Computed values

Calculations on cinnabar mercury(II) telluride (space group #152) with r²SCAN yield an energy relative to the P3221 structure of -0.10 meV/atom. Calculations on Ba2Zr2SSe5 (space group #38) with PBE yield a lattice constant a of 6.407 Å, a lattice constant b of 7.216 Å, a lattice constant c of 12.41 Å, a density of 5.119 g/cm³ and a mean distance to the nearest neighbour of 2.821 Å.